Simulation summary

1. ScSi2TaO8 [I-4], neutral Ta-on-Si antisite (site 1 of 2), 24-atom cell: M05-2X calculated largest eigenvalue gap in the neighborhood of the Fermi level 4.946 eV, calculated E_gap (HOMO-LUMO) 0.000 eV, net spin magnetic moment per cell 1 μB, largest on-site spin moment 0.385 μB
2. NaGdSe₂ [R-3m], sulfur atom occupying a selenium lattice site, S doping level: 12.5%: HSE06 hybrid DFT calculated largest eigenvalue gap in the neighborhood of the Fermi level 2.354 eV, calculated E_gap (HOMO-LUMO) 2.354 eV, net spin magnetic moment per cell 28 μB, largest on-site spin moment 7.029 μB
3. K₃Au₃As₂ [R-3m], neutral vacancy on the arsenic sublattice, supercell of 32 atoms: rMS-RPBEl calculated largest eigenvalue gap in the neighborhood of the Fermi level 1.091 eV, calculated E_gap (HOMO-LUMO) 0.000 eV
4. AlNbO4 [I41md], Cd substituting for Al, 1 in 6: HSE06 hybrid DFT (remark: doubtful) calculated largest eigenvalue gap in the neighborhood of the Fermi level 2.008 eV
5. ordered InP₀.₃₇₅As₀.₆₂₅ [P3m1], neutral vacancy on the arsenic sublattice (site 2 of 5), supercell of 48 atoms: HSE06 hybrid DFT calculated largest eigenvalue gap in the neighborhood of the Fermi level 0.235 eV, calculated E_gap (HOMO-LUMO) 0.000 eV, largest on-site spin moment 0.090 μB
6. MgSc2SnN4 [Pmm2], Cd substituting for Sc (site 1 of 2), 1 in 8: HISS calculated largest eigenvalue gap in the neighborhood of the Fermi level 1.140 eV, calculated E_gap (HOMO-LUMO) 1.105 eV, net spin magnetic moment per cell 1 μB, largest on-site spin moment 0.572 μB
7. Sb₂AsS₂ [C2/m], zinc atom occupying a sulfur lattice site (3-fold site), Zn doping level: 25%: GW (G0W0@r²SCAN) calculated largest eigenvalue gap in the neighborhood of the Fermi level 0.512 eV, calculated E_gap (HOMO-LUMO) 0.512 eV
8. hafnium trisulfide [P2₁/m], cerium atom occupying a hafnium lattice site, 1 of 12 replaced: r²SCAN+D3(BJ) calculated largest eigenvalue gap in the neighborhood of the Fermi level 1.193 eV, calculated E_gap (HOMO-LUMO) 1.193 eV; vs experiment: undoped HfS3 (ZrSe3 type, P21/m): optical gap 2.8 eV (optical absorption)
9. Mg₂MoInO₆ [R3]: r2SCAN meta-GGA calculated largest eigenvalue gap in the neighborhood of the Fermi level 2.397 eV, calculated E_gap (HOMO-LUMO) 0.000 eV
10. CsRbHgSn [Amm2], neutral mercury self-interstitial, supercell of 32 atoms: HISS calculated largest eigenvalue gap in the neighborhood of the Fermi level 0.681 eV, calculated E_gap (HOMO-LUMO) 0.681 eV
11. 4H-silicon carbide, arsenic atom occupying a silicon lattice site (site 2 of 2), 1 of 16 replaced: HSE06 hybrid DFT calculated largest eigenvalue gap in the neighborhood of the Fermi level 2.878 eV, calculated E_gap (HOMO-LUMO) 0.000 eV; vs experiment: undoped SiC (4H, P63mc): band gap 3.23 eV (approximate)
12. Cs₂MgPb [Cmcm], neutral helium in an interstitial position, supercell of 32 atoms: HSE06 hybrid DFT calculated largest eigenvalue gap in the neighborhood of the Fermi level 0.380 eV, calculated E_gap (HOMO-LUMO) 0.380 eV
13. monoclinic yttrium oxide: AM05 calculated largest eigenvalue gap in the neighborhood of the Fermi level 3.998 eV, calculated E_gap (HOMO-LUMO) 3.998 eV; vs experiment: Y2O3 (cubic, Ia-3): band gap 5.6 eV
14. ordered Sc₀.₈₇₅In₀.₁₂₅N [P4/mmm]: HSE06 hybrid DFT calculated largest eigenvalue gap in the neighborhood of the Fermi level 1.058 eV, calculated E_gap (HOMO-LUMO) 1.058 eV
15. monoclinic indium niobate, selenium atom occupying an oxygen lattice site (next to 1 Nb), 1 of 16 replaced: DD-RSH-CAM calculated largest eigenvalue gap in the neighborhood of the Fermi level 4.452 eV, calculated E_gap (HOMO-LUMO) 4.452 eV
16. ordered Ga₂.₅Al₀.₅N₂P [P3], neutral vacancy on the phosphorus sublattice (next to 4 Ga), supercell of 36 atoms: HSE06 hybrid DFT calculated largest eigenvalue gap in the neighborhood of the Fermi level 1.395 eV, calculated E_gap (HOMO-LUMO) 0.000 eV
17. α-Zn3P2 [P42/nmc], V substituting for Zn (site 3 of 3), 1 in 24: r²SCANh calculated largest eigenvalue gap in the neighborhood of the Fermi level 0.827 eV, calculated E_gap (HOMO-LUMO) 0.827 eV, net spin magnetic moment per cell 3 μB, largest on-site spin moment 2.329 μB; vs experiment: undoped Zn3P2 (P42/nmc): band gap 1.5 eV
18. barium nickelate [P6₃mc], ruthenium atom occupying a nickel lattice site, 1 of 6 replaced: HSE06 hybrid DFT (remark: doubtful) calculated largest eigenvalue gap in the neighborhood of the Fermi level 1.165 eV
19. Mg3BN3 [P63/mmc], Se substituting for Mg (3-fold site), 1 in 24: HSE06 hybrid DFT calculated largest eigenvalue gap in the neighborhood of the Fermi level 1.280 eV, calculated E_gap (HOMO-LUMO) 1.280 eV
20. Ba3NiN2O [P4/mmm], neutral O vacancy, 28-atom cell: LC-ωPBE (remark: doubtful) calculated largest eigenvalue gap in the neighborhood of the Fermi level 3.789 eV
21. BaCa₂P₂ [P-3m1], neutral vacancy on the calcium sublattice, supercell of 45 atoms: GW (G0W0@r²SCAN) calculated largest eigenvalue gap in the neighborhood of the Fermi level 1.487 eV
22. Hf4Se5Te3 [Pm], neutral Hf vacancy (next to 3 Se and 3 Te), 24-atom cell: mTASK calculated largest eigenvalue gap in the neighborhood of the Fermi level 0.486 eV, calculated E_gap (HOMO-LUMO) 0.000 eV
23. TiSi₃O₈ [P3], carbon atom occupying a silicon lattice site (site 2 of 3), 1 of 9 replaced: HSE06 hybrid DFT calculated largest eigenvalue gap in the neighborhood of the Fermi level 6.047 eV, calculated E_gap (HOMO-LUMO) 6.047 eV
24. Pb₇Se₄Te₃ [Cm], neutral tellurium self-interstitial, supercell of 42 atoms: DFT (PBEsol) calculated largest eigenvalue gap in the neighborhood of the Fermi level 0.260 eV, calculated E_gap (HOMO-LUMO) 0.260 eV
25. ordered PbS₀.₅Se₀.₂₅Te₀.₂₅ [Pm], chlorine atom occupying a sulfur lattice site (site 1 of 2), 1 of 8 replaced: rVV10 calculated largest eigenvalue gap in the neighborhood of the Fermi level 0.323 eV, calculated E_gap (HOMO-LUMO) 0.000 eV
26. CdSnPAs [I2₁2₁2₁]: HSE06 hybrid DFT calculated largest eigenvalue gap in the neighborhood of the Fermi level 0.696 eV, calculated E_gap (HOMO-LUMO) 0.696 eV
27. K2SCl6 [Fm-3m]: RS-DDH calculated largest eigenvalue gap in the neighborhood of the Fermi level 3.768 eV, calculated E_gap (HOMO-LUMO) 3.768 eV
28. sodium hexafluoroaluminate [P2₁/c], germanium atom occupying an aluminum lattice site, 1 of 4 replaced: r2SCAN meta-GGA calculated largest eigenvalue gap in the neighborhood of the Fermi level 4.854 eV, calculated E_gap (HOMO-LUMO) 0.789 eV
29. ordered Hg₀.₂₅Zn₀.₇₅S₀.₇₅Se₀.₂₅ [R3m], neutral vacancy on the selenium sublattice (next to 4 Zn), supercell of 48 atoms: ωB97X calculated largest eigenvalue gap in the neighborhood of the Fermi level 6.207 eV, calculated E_gap (HOMO-LUMO) 6.207 eV
30. Al2SSe2 [Imm2]: CAM-B3LYP calculated largest eigenvalue gap in the neighborhood of the Fermi level 6.211 eV, calculated E_gap (HOMO-LUMO) 6.211 eV
31. Ba₂LaTaO₆ [R-3], calcium atom occupying a tantalum lattice site, 1 of 4 replaced: HSE06 hybrid DFT calculated largest eigenvalue gap in the neighborhood of the Fermi level 3.388 eV, calculated E_gap (HOMO-LUMO) 1.079 eV, net spin magnetic moment per cell 3 μB, largest on-site spin moment 0.455 μB
32. ordered Hf₀.₇₅Ti₀.₂₅S₀.₅Se₁.₅ [C2/m], neutral selenium antisite on the sulfur site, supercell of 36 atoms: HSE06+D3(BJ) calculated largest eigenvalue gap in the neighborhood of the Fermi level 0.789 eV, calculated E_gap (HOMO-LUMO) 0.789 eV